Relaxed structures from a DFT study of Cl on O's site next to Zr on Al's site in Al2O3 (R-3c)

They can include metastable forms and reference structures, such as a clean host or a free molecule. Learned potentials proposed many of the starting structures, and made any amorphous part.

A periodic cell (Al75ClO113Zr, net moment 2 μB), relaxed in r2SCAN:
190
Lattice="4.7594 10.9914 -4.332 7.1392 -9.6175 -4.332 -11.8986 -1.3739 -4.332" pbc="T T T"
O -0.731 -1.471 -11.913
O 1.643 0.113 -11.919
O -0.941 1.372 -11.916
Al -0.007 0.02 -11.072
Al 0.001 -2.689 -10.605
Al -2.382 1.37 -10.597
Al 2.368 1.354 -10.579
O -1.929 -5.359 -9.777
O 1.123 -3.818 -9.807
O -4.021 -1.258 -9.76
O 0.737 -1.207 -9.756
O -1.462 0.003 -9.752
O -4.023 1.256 -9.779
O 5.474 1.283 -9.757
O -3.915 -4.07 -9.721
O -1.643 -2.86 -9.736
O 3.221 -2.803 -9.716
O 5.508 -1.241 -9.75
O 3.307 0.007 -9.747
O 0.712 1.286 -9.741
O 3.024 2.841 -9.674
O -1.669 2.855 -9.74
O -3.85 4.115 -9.742
O 0.81 4.159 -9.67
O -1.689 5.381 -9.733
Zr 0.078 -5.525 -9.156
Al -4.769 -5.488 -8.907
Al -2.37 -1.378 -8.91
Al 2.391 -1.365 -8.91
Al 7.144 -1.367 -8.902
Al -4.762 2.724 -8.929
Al -0.041 2.737 -8.867
Al 4.74 2.759 -8.898
Al -2.395 6.865 -8.892
Al -4.739 -0.035 -8.458
Al -4.799 -8.249 -8.431
Al -2.394 -4.123 -8.391
Al 2.411 -4.069 -8.41
Al 0.01 0.007 -8.431
Al 4.76 0.012 -8.42
Al 9.518 0.001 -8.423
Al -2.393 4.12 -8.416
Al -4.749 8.253 -8.438
Al 2.379 4.132 -8.342
O -5.46 1.444 -7.682
O -0.921 -9.696 -7.62
O -5.513 -6.76 -7.571
O -5.514 -4.228 -7.564
O 4.05 -4.224 -7.571
O -3.105 -2.635 -7.573
O 1.666 -2.598 -7.56
O 6.403 -2.626 -7.586
O -5.673 -1.41 -7.619
O -0.914 -1.356 -7.581
O 3.846 -1.35 -7.567
O 8.591 -1.366 -7.581
O -3.1 -0.124 -7.59
O 1.654 -0.091 -7.584
O 6.41 -0.101 -7.588
O -0.727 1.481 -7.575
O 4.026 1.497 -7.576
O 8.784 1.484 -7.597
O -3.29 2.731 -7.585
O 6.21 2.755 -7.584
O -5.482 4.009 -7.567
O -0.754 4.004 -7.558
O 4.03 4.017 -7.557
O 8.78 4.005 -7.58
O -7.866 5.609 -7.553
O -3.103 5.606 -7.577
O -5.668 6.902 -7.643
O -0.919 6.858 -7.571
O -3.097 8.126 -7.59
O -3.176 -8.379 -7.549
Cl -0.788 -6.971 -7.506
O -3.359 -5.492 -7.536
O 1.538 -5.419 -7.462
O -0.766 -4.165 -7.469
O 1.44 2.759 -7.549
O 1.644 5.611 -7.546
Al -7.099 1.329 -6.855
Al 7.139 1.384 -6.757
Al -4.737 5.547 -6.751
Al -7.16 -6.882 -6.736
Al 2.381 -6.868 -6.733
Al -4.749 -2.746 -6.743
Al 0.009 -2.693 -6.724
Al 4.762 -2.737 -6.74
Al 9.474 -2.747 -6.735
Al -2.362 1.349 -6.74
Al 2.375 1.38 -6.736
Al -0.006 5.486 -6.724
Al 4.761 5.505 -6.722
Al -2.373 9.594 -6.734
Al -2.684 -6.899 -6.579
Al 2.376 -9.625 -6.264
Al -7.142 -1.46 -6.292
Al -2.362 -1.382 -6.259
Al 2.388 -1.361 -6.256
Al 7.118 -1.357 -6.255
Al -9.546 2.709 -6.253
Al -4.692 2.721 -6.295
Al 4.76 2.748 -6.253
Al 4.752 -5.49 -6.248
Al -4.845 -5.444 -6.243
Al 0.032 -5.36 -6.15
Al -0.004 2.752 -6.236
Al -2.342 6.879 -6.245
Al 2.375 6.872 -6.237
Al 7.137 6.875 -6.243
O -6.327 -0.09 -5.46
O -8.579 1.281 -5.464
O -6.248 2.281 -5.532
O 3.093 -8.133 -5.425
O 5.663 -6.878 -5.416
O 0.914 -6.839 -5.382
O -1.683 -5.607 -5.362
O 3.125 -5.607 -5.377
O 7.841 -5.629 -5.405
O -8.788 -4.011 -5.418
O -4.036 -4.014 -5.399
O 5.483 -4.008 -5.407
O 0.752 -3.947 -5.352
O -6.21 -2.79 -5.42
O -1.452 -2.725 -5.375
O 3.303 -2.742 -5.409
O -8.795 -1.505 -5.433
O -4 -1.519 -5.419
O 0.737 -1.461 -5.408
O 5.471 -1.481 -5.425
O -1.629 0.104 -5.419
O 3.105 0.122 -5.419
O -3.785 1.339 -5.434
O 0.923 1.382 -5.406
O 5.682 1.362 -5.442
O -1.647 2.636 -5.404
O 3.112 2.65 -5.399
O -4.034 4.23 -5.405
O 0.724 4.232 -5.412
O 5.482 4.236 -5.412
O -1.449 5.49 -5.407
O 3.303 5.502 -5.399
O 0.723 6.765 -5.409
O 5.486 6.76 -5.406
O 3.112 8.356 -5.404
O 0.925 9.622 -5.416
Al 4.739 -8.25 -4.58
Al -2.386 -4.106 -4.552
Al -4.669 -0.05 -4.589
Al -9.541 -0.026 -4.583
Al 0.007 0.007 -4.57
Al 4.76 -0.001 -4.598
Al -2.384 4.122 -4.565
Al 2.367 4.139 -4.567
Al 4.772 8.257 -4.575
Al 2.404 -4.11 -4.547
Al -7.005 1.066 -4.287
Al 2.373 -6.859 -4.083
Al -4.763 -2.769 -4.085
Al 0.001 -2.732 -4.064
Al 4.754 -2.748 -4.096
Al -2.367 1.379 -4.093
Al 2.377 1.374 -4.095
Al -0.014 5.501 -4.088
Al 4.768 5.512 -4.083
O 4.018 -1.273 -3.258
O -3.276 -0.013 -3.258
O 1.458 0.008 -3.251
O -5.457 1.218 -3.276
O 4.042 1.236 -3.282
O 1.627 5.38 -3.28
O 1.649 -5.376 -3.233
O -0.922 -4.116 -3.23
O 3.835 -4.118 -3.238
O -3.11 -2.863 -3.236
O 1.651 -2.852 -3.229
O -5.47 -1.284 -3.241
O -0.725 -1.254 -3.237
O -0.727 1.265 -3.249
O -3.11 2.855 -3.246
O 1.649 2.858 -3.244
O -0.926 4.12 -3.242
O 3.853 4.14 -3.212
Al -2.375 -1.378 -2.401
Al 2.365 -1.372 -2.409
Al -0.014 2.747 -2.407
Al -0.009 0.003 -1.927
O 0.914 -1.362 -1.097
O -1.655 -0.109 -1.084
O 0.715 1.481 -1.083
